- SnCuO₂ (tin copper oxide), atomically thin sheet, uniaxially strained by +1.6% along a shortest lattice vector: PBE strain energy 1.585 meV/atom, uniaxial membrane stress (negative in compression) 0.791 N/m
- α-Ge₂Mo, uniaxial [100] strain of +3.6%: PET-OMAD-S (machine-learned potential) strain energy 12.31 meV/atom, applied uniaxial stress (σ > 0 for tension) 7.393 GPa
- BaBrClO₆ (Cc), +0.8% isotropic strain within the (010) plane: MACE-MPA-0+D3(BJ) (machine-learned potential) strain energy 0.370 meV/atom, half-trace of the in-plane stress tensor (compression negative) 0.411 GPa
- NbWO₄ (niobium tungsten oxide) (Cmmm), (001) in-plane biaxial strain of +1.6%, no out-of-plane cell relaxation: AM05 strain energy 12.12 meV/atom, half-trace of the in-plane stress tensor (compression negative) 10.23 GPa
- Ag-Cu-Pd-Sn compound AgCuPdSn (Pm), -1.2% isotropic strain within the (100) plane: SevenNet-0 (machine-learned potential) strain energy 1.455 meV/atom, half-trace of the in-plane stress tensor (compression negative) -1.164 GPa
- zincblende CdTe (F4̄3m), uniaxial [111] strain of +1%: WC strain energy 0.527 meV/atom, applied uniaxial stress (σ > 0 for tension) 0.515 GPa
- ordered Mg₀.₅Zn₀.₅O (P4̄m2), +2% isotropic strain within the (001) plane: LDA strain energy 2.575 meV/atom, half-trace of the in-plane stress tensor (compression negative) 1.785 GPa
- ordered Cd₀.₅Zn₀.₅WO₄ (P2), uniaxial [010] strain of -3%: LDA strain energy 4.295 meV/atom, applied uniaxial stress (σ > 0 for tension) -3.881 GPa
- ordered Ba₀.₅Sr₀.₅ZrO₃ (Amm2), +3% isotropic strain within the (010) plane: PBEsol strain energy 22.52 meV/atom, half-trace of the in-plane stress tensor (compression negative) 7.838 GPa
- Pb₃ZrTi₂O₉ (lead zirconium titanium oxide) (P4mm), +2.4% uniaxial deformation along [001], cell otherwise fixed: MACE-MPA-0 (machine-learned potential) strain energy 1.137 meV/atom, applied uniaxial stress (σ > 0 for tension) 1.028 GPa
- Al₆As₅Sb (P3m1), +0.5% isotropic strain within the (0001) plane: PET-MAD-S 1.6 (machine-learned potential) strain energy 0.486 meV/atom, half-trace of the in-plane stress tensor (compression negative) 0.674 GPa
- MgBiVO₅ (magnesium bismuth vanadium oxide) (P2₁/c), +0.8% isotropic strain within the (001) plane: PET-OMat-S (machine-learned potential) strain energy 0.733 meV/atom, half-trace of the in-plane stress tensor (compression negative) 0.998 GPa
- ordered Sn₀.₅Ge₀.₅O₂ (P2₁/c), +0.5% isotropic strain within the (001) plane: PBEsol strain energy 0.430 meV/atom, half-trace of the in-plane stress tensor (compression negative) 1.625 GPa
- Sn3PO4F3 (R3), +0.8% uniaxial strain along [1-100]: PBE strain energy -0.065 meV/atom, applied uniaxial stress (σ > 0 for tension) 0.140 GPa
- wurtzite BeTe (P63mc), +1.5% biaxial strain in the (0001) plane: RPBE strain energy 3.758 meV/atom, half-trace of the in-plane stress tensor (compression negative) 1.870 GPa
- ordered Sc₀.₅In₀.₅N (R3̄m), +1% isotropic strain within the (101̄0) plane: PBE strain energy 2.788 meV/atom, half-trace of the in-plane stress tensor (compression negative) 3.509 GPa
- Ga₆AlP₇ (gallium aluminum phosphide) (R3m), uniaxial [112̄0] strain of +2%: PET-OMat-S+D3(BJ) (machine-learned potential) strain energy 3.183 meV/atom, applied uniaxial stress (σ > 0 for tension) 2.465 GPa
- C₂N₃Ti₅ (I4/mmm), -1% isotropic strain within the (110) plane: GFN1-xTB (tight binding) strain energy 2.475 meV/atom, half-trace of the in-plane stress tensor (compression negative) -4.724 GPa
- TiCoSi (titanium cobalt silicide) (P6̄2m), (0001) in-plane biaxial strain of -4.5%, no out-of-plane cell relaxation: PET-OMat-S (machine-learned potential) strain energy 74.32 meV/atom, half-trace of the in-plane stress tensor (compression negative) -22.91 GPa
- ordered Sn₀.₂₅Ge₀.₇₅ (P6₃mc), +3% uniaxial deformation along [0001], cell otherwise fixed: GFN1-xTB (tight binding) strain energy 8.073 meV/atom, applied uniaxial stress (σ > 0 for tension) 3.168 GPa
- CHf₂N (R3̄m), +0.5% isotropic strain within the (0001) plane: MACE-MPA-0 (machine-learned potential) strain energy 1.105 meV/atom, half-trace of the in-plane stress tensor (compression negative) 2.943 GPa
- Mg2GeSiN4 (Pc), +0.8% uniaxial strain along [100]: PET-MAD-S 1.6+D3(BJ) (machine-learned potential) strain energy 0.579 meV/atom, applied uniaxial stress (σ > 0 for tension) 2.146 GPa
- ScIn₂AlO₆ (scandium indium aluminum oxide) (R3), +2.4% isotropic strain within the (0001) plane: PBEsol strain energy 14.53 meV/atom, half-trace of the in-plane stress tensor (compression negative) 8.575 GPa
- ordered W₀.₂₅Mo₀.₇₅O₃, atomically thin sheet, +2% in-plane uniaxial strain perpendicular to the shortest lattice vector, other dimensions fixed: r2SCAN (remark: doubtful) strain energy 4.014 meV/atom
- Ti₃NiSi₄ (titanium nickel silicide) (Pmc2₁), +1% isotropic strain within the (001) plane: PET-MAD-S 1.6 (machine-learned potential) strain energy 1.928 meV/atom, half-trace of the in-plane stress tensor (compression negative) 2.062 GPa
- BaCo₂As₂ (barium cobalt arsenide) (I4/mmm), +3% isotropic strain within the (001) plane: MACE-MPA-0 (machine-learned potential) strain energy 8.527 meV/atom, half-trace of the in-plane stress tensor (compression negative) 2.138 GPa
- Sr2AsF (P4/mmm), -3% biaxial strain in the (001) plane, other dimensions held: PBEsol (remark: doubtful) strain energy 24.02 meV/atom
- GeSb₂Se₂Te₂, atomically thin sheet, +2% in-plane uniaxial strain perpendicular to the shortest lattice vector, other dimensions fixed: LDA strain energy 2.442 meV/atom, uniaxial membrane stress (negative in compression) 1.904 N/m
- Co-Cu-Pt-Al compound Co₂CuPtAl₄ (P1), +1.6% uniaxial deformation along [001], cell otherwise fixed: PET-OMAD-S (machine-learned potential) strain energy 2.607 meV/atom, applied uniaxial stress (σ > 0 for tension) 4.033 GPa
- InGaAl2Se6 (R3), +2.25% shear strain between [0001] and [1-100]: PBEsol strain energy 0.876 meV/atom, shear stress 0.569 GPa
- Mn-Co-Pb-Ga compound MnCo₃PbGa₃ (R3), -1% isotropic strain within the (0001) plane: PET-OMat-S (machine-learned potential) (remark: doubtful: it relaxed to a cell whose proportions differ from the given one's by over 8%) strain energy 1.101 meV/atom, half-trace of the in-plane stress tensor (compression negative) -1.024 GPa
- MgHfTiO₅ (magnesium hafnium titanium oxide) (Amm2), (100) in-plane biaxial strain of -3%, no out-of-plane cell relaxation: PBEsol strain energy 31.46 meV/atom, half-trace of the in-plane stress tensor (compression negative) -14.73 GPa